DFT results

* RhIrPt2 (R3m, No. 160): r2SCAN permittivity at 633 nm (ε1) -28, permittivity at 633 nm (ε2) 29
* Ba2Ag3Sn (Fmmm): r2SCAN permittivity at 633 nm (ε1) -8.3, permittivity at 633 nm (ε2) 14